DFT results

compound, space group, system, functional, remark, result
a-InGaZnO4 cooled at a rate of 270 × 10¹² K/s, -, "In atom (bonded to 5 O; to 6 O without the defect; 2.50 Å from the defect) at an O vacancy holding one H (charge +1; as H on metal; the missing O was bonded to 2 In and 1 Ga; nearest metals Ga at 1.9 Å, In at 2.1 Å, In at 2.5 Å, Ga at 3.5 Å and In at 3.5 Å)", LAK on r2SCAN geometries, "such values missed their lab check, which had only other elements; a learned potential made the glass", C_Q(¹¹⁵In) 279 MHz
aqueous Si-Br bond breaking on post-halogen-etch Si (Si(SiH3)3-Br cluster) with HF as the attacking species, -, "1 further explicit water, etchant at 1 mol/L, associative path", ωB97M-V/SMD//B3LYP-D4, "this method missed its lab check; no saddle was found, so a constrained structure stands in for it", "relative free energy of TS2 at 25 °C (Si-Br cleavage, separated reactants taken as zero) 82.3 kJ mol⁻¹"
CuAl2, "I4/mcm, no. 140", "chemical (antisite) disorder, chemical long-range order 0.74 on a scale from 0 for random to 1 for ordered", DFT (PBEsol), -, mass density 4.43 g/cm^3; volumetric strain with respect to the ideal crystal with an equal number of sites (error bar of at least 0.5 percentage points) 1.3 %
gas-phase dissociation YCl2(OEt)⁺ → YCl2 + OEt⁺ (rearranged), -, -, ωB97M-V//ωB97X-D3(BJ), not checked against measurements, 0 K dissociation energy 1.80 eV
clean molybdenum (110) surface, -, "MoO2Cl2 adsorbed on a full inhibitor layer of benzotriazole (bound by benzotriazole → C6H5N3*; 2.0 per nm²), less one molecule per cell,, lateral cell area 1.54 nm², under 10 Pa of gas", transition-state theory on r2SCAN+rVV10, not checked against measurements; with estimated vibrations, "log10(equilibrium coverage) of the molecularly adsorbed species at 400 °C, as a fraction of sites and with reactions neglected 0.0"
lone tin (Sn) atom on free-standing monolayer h-BN with a six-atom vacancy (one ring) singly H-terminated at each of 6 rim atoms, -, "as-landed position, N_sheet = 72 with PBC", r2SCAN+rVV10, -, highest occupied molecular orbital (HOMO) energy with respect to the vacuum on the atom's side of the sheet -4.02 eV; E_LUMO vs. vacuum level on the side with the atom -2.26 eV
PtAg3, "Pm-3m, no. 221", -, r2SCAN with spin–orbit coupling, not checked against measurements, "ρ₀ × λ, isotropic constant electron mean free path 11.2 ×10⁻¹⁶ Ω m²"
CoSi2, "Fm-3m, no. 225", vanadium interstitial, DFT (r2SCAN), not checked against measurements, "formation energy above that of the most favorable V site, at the Co-rich extreme where the formation energy of a native defect falls to zero 0.00 eV; formation energy above that of the most favorable V site, at the Si-rich extreme where the formation energy of a native defect falls to zero 0.00 eV; defect formation energy relative to the lowest-energy V site, with chemical potentials halfway between their extremes 0.00 eV"
a-SiO2 with an OH site density of 4.1 sites/nm², -, "reaction O-H* + Hf(NEtMe)4 → O-Hf(NEtMe)3* + HNEtMe (Hf(NEtMe)4 = tetrakis(ethylmethylamido)hafnium) at a full inhibitor layer of butylphosphonic acid (bound by BuPO3H2 + OH* → PC4H10O3* + H2O; 3.4 per nm²), less one molecule per cell,, lateral cell area 1.45 nm², under 10 Pa of gas", transition-state theory on ωB97M-V//r2SCAN+rVV10, not checked against measurements; an unconfirmed saddle; one patch of a glass that a learned potential made; the separated products may be too high; the slab has a lower form; with estimated vibrations, "log₁₀ of the net reaction rate per surface site (s⁻¹) at 150 °C, side reactions ignored 3.8; log₁₀ of the net reaction rate per surface site (s⁻¹) at 250 °C, side reactions ignored 2.0; log₁₀ of the net reaction rate per surface site (s⁻¹) at 350 °C, side reactions ignored 0.5"
the aqueous oxidation of the Si-Ge bond of Si(SiH3)2(OH)-GeH3 (a cluster model of SiGe) by peracetic acid, -, "3 further explicit waters, etchant at 1 mol/L, multistep oxidation", LC-ωPBE-D3(BJ)/SMD//B3LYP-D4, this method missed its lab check, "ΔG of the reactant complex vs. separated reactants (25 °C) 16.3 kJ mol⁻¹; relative Gibbs free energy of TS1 (Si-O bond forming and 2 H transfers, 25 °C, separated reactants set to zero) 85.0 kJ mol⁻¹; ΔG(separated reactants → intermediate adduct) at 25 °C 80.5 kJ mol⁻¹; G_rel of TS2 (Ge–O formation, Si–Ge and O–O scission, 25 °C, zero at isolated reactants) 105.4 kJ mol⁻¹; free energy of the product complex with respect to the isolated reactants at 25 °C -429.9 kJ mol⁻¹"
bixbyite In2O3, "Ia-3, no. 206", "Cu_In center, on In bonded to 6 O at 2.19 Å on average, magnetization 2 μB per cell at charge 0 and 1 μB per cell at charge -1, not the lowest-energy form at charge 0", HISS + one-dimensional multiphonon theory with HSE06 coupling, "the host also self-traps holes; from an extrapolated curve; other routes probably dominate; near or past the s-wave limit, so it only shows fast capture; such values missed their lab check badly, and real capture can be far faster", hole capture cross section by direct multiphonon emission at 300 K for the defect in charge state -1 2e-14 cm²
reaction 1/2 [NiCl2]2(g) + 5/4 Si2H6(g) → NiSi2(s) + 1/2 SiCl4(g) + 15/4 H2(g), -, -, ωB97M-V with measured sublimation enthalpies and rev-vdW-DF2's formation energy of the solid, this method missed its lab check, 298 K reaction enthalpy -3.76 eV
Al_In + H near the interface of amorphous HfO2 on amorphous In3GaZn2O8, -, "z = 1.5 Å into amorphous In3GaZn2O8, with z = 0 at interface 1", HISS, one site in one model; the passivant doesn't stay bonded at the defect; its depth differs with its charge; not checked against measurements, "energy required to remove the H atom to a free neutral atom at fixed defect charge +1 5.01 eV; binding energy with respect to atomic H (positive = exothermic binding) at EF = EV + Eg/2 of amorphous In3GaZn2O8 4.43 eV; binding energy of H relative to a free H atom (positive if bound), Fermi level at the CBM of amorphous In3GaZn2O8 2.84 eV"
Rh, Fm-3m, "free-standing 0.66 nm thick (111) film, 3 atomic layers, with 8 F atoms/nm² adsorbed in an ordered layer on the top face, 300 K, current along [1-21]", DFT (r2SCAN), not checked against measurements, ballistic conductance per unit width G/W 13.9 G₀/nm; ballistic conductance per unit cross-sectional area 1.63 ×10¹⁵ S/m²; ballistic conductance per unit area relative to bulk 0.707; electrical conductivity normalized to the bulk value for the same constant relaxation time 0.501; ballistic conductance normalized to the clean-film value in the same crystallographic direction 0.809
gas-phase dissociative ionization e⁻ + Zr(NEt2)2 → Zr(NEt2) + NEt2⁺ (rearranged) + 2 e⁻, -, -, ωB97M-V//ωB97X-D3(BJ), not checked against measurements; a ground state's spin is unsure; spin-contaminated, thermochemical onset at 0 K 8.88 eV
adsorbate-free Co(0001), -, "C atom (bonded to F and 2 C, and to 2 Co of the surface) of intact adsorbed hexafluorobutadiene, θ = 1.19 nm⁻²", PBEsol ΔSCF on r2SCAN+rVV10 geometries, not checked against measurements, "core-level C 1s binding-energy shift (relative to C bonded to 2 C and F in gaseous C4F6, after adding the adsorbate-free surface's work function) -2.43 eV"